{"compound": "Rh₅Nb₄Ti", "space_group": "P4/mmm", "method": "r2SCAN", "interband imaginary permittivity ε″ at 3 eV": 21, "interband imaginary permittivity ε″ at 5 eV": 15}
{"compound": "AlIn₂MgSr", "space_group": "I4̄m2", "method": "r2SCAN", "interband imaginary permittivity ε″ at 3 eV": 18, "interband imaginary permittivity ε″ at 5 eV": 3.7}
{"compound": "Pt₄Pd₄Mo", "space_group": "I4/mmm", "method": "r2SCAN", "interband imaginary permittivity ε″ at 3 eV": 15, "interband imaginary permittivity ε″ at 5 eV": 5.0}
{"compound": "Sc2Fe3Ir", "space_group": "P63/mmc", "method": "r2SCAN", "interband imaginary permittivity ε″ at 0.5 eV": 50, "interband imaginary permittivity ε″ at 0.75 eV": 70, "interband imaginary permittivity ε″ at 1 eV": 45, "interband imaginary permittivity ε″ at 1.25 eV": 43, "interband imaginary permittivity ε″ at 1.5 eV": 37, "interband imaginary permittivity ε″ at 2 eV": 18}